Simulation summary

Q: What does binary-encounter-Bethe (BEB) theory on Hartree-Fock orbitals with an ωB97M-V threshold give for gaseous CrO2Br2 (name: dibromodioxochromium) (remark: not checked against measurements; its ionization threshold is unsure; Hartree-Fock's electronic state may differ from DFT's)?
A: The peak value of the total electron ionisation cross-section Q_ion is 12.0 Å² and the electron energy at the ionization cross section maximum is 79 eV.

Task: estimate the PBEsol on r²SCAN+rVV10 geometries result for CaZrO₃ crystallized in a perovskite lattice ((001) film at -3% biaxial strain, space group P21/m, pseudocubic axes a ≤ b) (remark: not checked against measurements).
Answer: a-axis Born effective charge averaged over the O atoms -2.79 e, site-averaged b-axis Born effective charge of oxygen -2.69 e and site-averaged BEC of O along c -2.73 e

Task: estimate the TASK on r²SCAN geometries result for the F-43m InP host with selenium incorporated at 3.7% of the phosphorus lattice positions (7.3×10²⁰ cm⁻³) (periodic array of neutral dopants, at the undoped r2SCAN+rVV10 lattice, no spin-orbit coupling) (remark: the same calculation in HSE06 missed its lab check).
Answer: Burstein–Moss shift of the undoped host at the same electron concentration in the rigid-band approximation 0.842 eV, optical mass for the same number of electrons added to the frozen bands of the undoped host 0.289 m_e and unscreened Drude plasma frequency of the pure host with equivalent rigid-band electron doping 1.86 eV

Task: estimate the r²SCAN result for C on Si's site next to O on N's site in beta-Si3N4 [P63/m] (charge +1, on the N site with 3 Si at 1.73 Å) (remark: such values missed their lab check).
Answer: initial-state N 1s core-level binding energy shift relative to the pristine crystal, averaged over 2 atoms at 1.9 Å from the defect center (lower value of 2 inequivalent site types at that distance) 2.00 eV, N 1s BE(defective) − BE(pristine), initial state only, single atom, higher-valued of 2 kinds of site at 1.9 Å from the defect centre 2.21 eV, Si 2p ΔBE (initial state, defective minus perfect crystal, 2-atom average at 2.5 Å from the defect center) 0.52 eV, initial-state N 1s core-level binding energy shift relative to the pristine crystal for an atom 2.9 Å from the defect center 0.47 eV, Si 2p ΔBE (initial state, defective minus perfect crystal, 2-atom average at 2.9 Å from the defect center) 0.95 eV and N 1s ΔBE (initial state, defective minus perfect crystal, 2-atom average at 3.1 Å from the defect center) 0.44 eV